Calculated properties

According to DFT-HSE06, orthorhombic CsSr$_2$Br$_5$ in Immm, No. 71 has a computed E$_g$ of 5.15 eV.
At the DFT-HSE06 level, hexagonal PrTbH$_2$I$_4$ in P-6m2, No. 187 (remark: 4f levels left out) shows a computed E$_g$ of 3.53 eV.